When the (100) surface of EuCoGe3 [I4mm] (6.4 Å film) is calculated with PBEsol, the surface energy per unit area is 1.20 J/m^2.

When the (110) surface of CoAg3Zn4 [P4/mmm] (10.1 Å film) is calculated with LDA, the DOS near E_F (about ±0.2 eV) is 0.500 states/eV per atom.